First-principles data

In1 Pd2 Sr1 in P63/mmc, uniaxial strain ∥ [11-20]: -0.5% by HSE06 (remark: without LO-TO splitting) => ω_max(Γ) 180 cm⁻¹
K2TeBr3Cl3 in Cm by MACE-MPA-0 (machine-learned potential) (remark: without LO-TO splitting) => ω_max(Γ) 244 cm⁻¹